Simulation summary

formula, symmetry, case, theory, remark, ⁹¹Zr anisotropic hyperfine coupling constant b (A∥ = a + 2b) [MHz]
HfZrO4, Pc, "Al on Hf's site next to Ti on Hf's site, polar orthorhombic phase, Hf and Zr in alternate (001) planes, charge 0, spin 1/2, about C1 symmetry, nucleus: Zr with 7 O at 2.05 to 2.34 Å, 3.57 Å from the atom with the most spin", r2SCAN on HSE06 geometries, "a lower, rearranged state exists; the isotropic part lacks core polarization; in a test radical the isotropic part was over 25% off the all-electron value", -0.44
monoclinic O2Zr, -, "N incorporated on the O sublattice paired with the F interstitial, charge -1, spin 1/2, on the O site with 3 Zr at a mean 2.09 Å, about C1 symmetry, nucleus: Zr with 6 O at 2.08 to 2.32 Å, 1 N at 2.12 Å and 1 F at 2.28 Å, 2.12 Å from the atom with the most spin", r2SCAN on HSE06 geometries, this charge is never the stable one; the isotropic part lacks core polarization; in a test radical the isotropic part was over 25% off the all-electron value, -2.87
wurtzite AlN, P63mc, "Si on Al's site next to Zr on Al's site, charge 0, spin 1, about C1 symmetry, nucleus: Zr with 5 N at 2.12 to 2.67 Å, part of the defect and with the most spin", PBEsol on HSE06 geometries, "hardly checked against measurements for such a metal; the orbital term is left out, and may be large; the isotropic part lacks core polarization", -6.64
zircon (O4SiZr), -, "N incorporated on the O sublattice paired with a missing O atom, charge 0, spin 1/2, about Cs symmetry, nucleus: Zr with 7 O at 2.06 to 2.24 Å, 3.76 Å from the atom with the most spin", r2SCAN on HSE06 geometries, this charge is never the stable one; the isotropic part lacks core polarization; in a test radical the isotropic part was over 25% off the all-electron value, -6.58
alpha-Al2O3, -, "Zr incorporated on the Al sublattice paired with Zr incorporated on the Al sublattice, charge +1, spin 1/2, about D3 symmetry, nucleus: Zr with 6 O at 2.02 to 2.16 Å, part of the defect and with the most spin, mean of 2 alike", DD-PBE0 on HSE06 geometries, "hardly checked against measurements for such a metal; the orbital term is left out, and may be large; the isotropic part lacks core polarization", -8.22